Task: estimate the r2SCAN+rVV10 result for N-doped tetragonal (P42/nmc) Hf0.5Zr0.5O2 with N on 3.12% of anion sites and charge-compensating O vacancies on 1.56% of O sites (epitaxial constraint: polar phase (111), biaxial strain 0%, orientation of lowest energy for this phase, 1 SQS, Hf16Zr16O61N2) (remark: this method missed its lab check; linear only in small fields).
Answer: mean static relative permittivity at constant strain 56.4, clamped static out-of-plane κ for a fourfold axis about 55° to the film normal 64.6, smallest eigenvalue of the static εr tensor at zero strain change 19.5, intermediate principal value of the clamped static dielectric tensor 64.4 and maximum principal value of the clamped static dielectric tensor (constant strain) 85.2

Task: estimate the PBEsol result for (La, P) co-doped monoclinic HfO2 (P21/c) with 3.12% La and 3.12% P on the cation sites (unstressed, disorder represented by a single Hf30LaPO64 quasirandom cell).
Answer: mean static relative permittivity at constant strain 18.6, smallest eigenvalue of the static εr tensor at zero strain change 15.8, intermediate principal value of the clamped static dielectric tensor 19.0 and maximum principal value of the clamped static dielectric tensor (constant strain) 21.1

Task: estimate the r2SCAN result for polar orthorhombic (Pca21) HfO2 with Lu on 6.25% of the cation sites and compensating vacancies on 1.56% of the O sites ((111) film at -2% biaxial strain, one quasi-random Hf30Lu2O63 cell) (remark: not checked against measurements).
Answer: mean static relative permittivity at constant strain 20.3, film k value (static, out-of-plane, fixed strain) 21.4, ε∞ (mean) 4.66, static dielectric constant for E ∥ a (long axis), clamped cell 18.0, ε22(0), electronic plus ionic, at fixed strain 21.5 and ε33^S (static, polar axis c) 21.4

Task: estimate the r2SCAN result for (Ba, Nb)-codoped t-Hf0.5Zr0.5O2 (P42/nmc) with dopants on 6.25% and 12.5% of cation sites, respectively (unstressed, disorder represented by a single Hf13Zr13Nb4Ba2O64 quasirandom cell) (remark: the same calculation in r2SCAN+rVV10 missed its lab check; the tetragonal cell is distorted, and is tetragonal only on average; the cell is held, and may deform if free).
Answer: mean static relative permittivity at constant strain 35.2, smallest eigenvalue of the static εr tensor at zero strain change 18.5, intermediate principal value of the clamped static dielectric tensor 36.1 and maximum principal value of the clamped static dielectric tensor (constant strain) 51.0

Q: What does r2SCAN give for P42/nmc-phase ZrO2 whose cation sites are 12.5% Sc and whose O sites are 3.12% vacant, the vacancies compensating the dopant (epitaxial constraint: polar phase (111), biaxial strain -2%, orientation of lowest energy for this phase, 1 SQS, Zr28Sc4O62) (remark: the same calculation in r2SCAN+rVV10 missed its lab check)?
A: The mean static relative permittivity at constant strain is 36.8, the clamped static out-of-plane κ for a fourfold axis about 55° to the film normal is 38.6, the smallest eigenvalue of the static εr tensor at zero strain change is 20.3, the intermediate principal value of the clamped static dielectric tensor is 43.2 and the maximum principal value of the clamped static dielectric tensor (constant strain) is 46.9.

Q: What does PBEsol give for (Lu, H) co-doped anatase TiO2 (1 Lu_Ti + 1 H_i in 16 f.u.) (lowest-energy arrangement found, stress-free relaxation, space group Pm, anatase axes a ≤ b, mechanically clamped single domain at 0 K) (remark: the same calculation in r2SCAN+rVV10 missed its lab check)?
A: The average total (electronic + ionic) dielectric constant is 50.5, the εa(0) is 63.5, the zero-frequency dielectric constant for E ∥ b is 60.1 and the static dielectric constant along c is 27.9.

Task: estimate the LDA result for monoclinic (P21/c) ZrO2 with Y on 12.5% of the cation sites and compensating vacancies on 3.12% of the O sites (clamped to the polar phase's (001) plane at -2% biaxial strain, in its own lowest orientation, one quasi-random Zr28Y4O62 cell) (remark: not checked against measurements).
Answer: mean static relative permittivity at constant strain 18.2, static κ normal to the film at fixed strain, long axis out-of-plane, 2-fold axis in-plane 16.1, ε∞ (mean) 5.13, smallest eigenvalue of the static εr tensor at zero strain change 16.0, intermediate principal value of the clamped static dielectric tensor 18.7 and maximum principal value of the clamped static dielectric tensor (constant strain) 20.0

Task: estimate the LDA result for perovskite SrTiO3 with 4 Ba for Sr in 8 formula units (one quasi-random cell, (110) film at 0% biaxial strain, space group Cc, pseudocubic axes a ≤ b, single domain at 0 K and fixed strain) (remark: the same calculation in r2SCAN+rVV10 missed its lab check; functionals disagree over twofold along one direction; for one orientation of the dopants; the cell is polar, so this may be a frozen ferroelectric's response; omits the quantum motion that keeps real SrTiO3 non-polar).
Answer: average total (electronic + ionic) dielectric constant 228, out-of-plane static dielectric constant 184, εa(0) 232, zero-frequency dielectric constant for E ∥ b 232 and static dielectric constant along c 222

Task: estimate the LDA result for (Ba, Nb) co-doped monoclinic HfO2 (P21/c) with 6.25% Ba and 12.5% Nb on the cation sites (unstressed, disorder represented by a single Hf26Nb4Ba2O64 quasirandom cell).
Answer: mean static relative permittivity at constant strain 20.9, smallest eigenvalue of the static εr tensor at zero strain change 16.3, intermediate principal value of the clamped static dielectric tensor 22.5 and maximum principal value of the clamped static dielectric tensor (constant strain) 23.8

Q: What does r2SCAN+rVV10 give for (Y, W) co-doped monoclinic HfO2 (P21/c) with 6.25% Y and 3.12% W on the cation sites (unstressed, disorder represented by a single Hf29Y2WO64 quasirandom cell)?
A: The mean static relative permittivity at constant strain is 17.9, the smallest eigenvalue of the static εr tensor at zero strain change is 14.5, the intermediate principal value of the clamped static dielectric tensor is 18.8 and the maximum principal value of the clamped static dielectric tensor (constant strain) is 20.6.

Q: What does r2SCAN+rVV10 with PBEsol's Born charges and ε∞ give for a (001) superlattice composed of the perovskites SrTiO3 and SrZrO3 (3/1 period, free-standing, monoclinic Pc, apc ≤ bpc, one domain at 0 K, constant strain) (remark: this method missed its lab check; the cell is polar, so this may be a frozen ferroelectric's response; its symmetry isn't settled; omits the quantum motion that keeps real SrTiO3 non-polar)?
A: The average total (electronic + ionic) dielectric constant is 97.1, the out-of-plane static relative permittivity is 89.2, the εa(0) is 101, the zero-frequency dielectric constant for E ∥ b is 101 and the static dielectric constant along c is 89.2.

Q: What does HSE06 give for (La, W)-codoped t-Hf0.5Zr0.5O2 (P42/nmc) with dopants on 6.25% and 3.12% of cation sites, respectively (unstressed, disorder represented by a single Zr15Hf14La2WO64 quasirandom cell) (remark: the same calculation in r2SCAN+rVV10 missed its lab check; the tetragonal cell is distorted, and is tetragonal only on average)?
A: The mean static relative permittivity at constant strain is 40.5, the smallest eigenvalue of the static εr tensor at zero strain change is 22.5, the intermediate principal value of the clamped static dielectric tensor is 48.5 and the maximum principal value of the clamped static dielectric tensor (constant strain) is 50.4.